Calculated properties

When Ca2PtO4 (space group Pbam) is calculated with DFT-r2SCAN (remark: doubtful), the directionally averaged hole effective mass (harmonic mean) is 2.097 m_0.
We ran DFT-PBEsol on In5P3S3 (space group Pmm2, No. 25) and found that its directionally averaged hole effective mass (harmonic mean) is 1.068 m_0 and its optical transition energy (median) is 4.344 eV.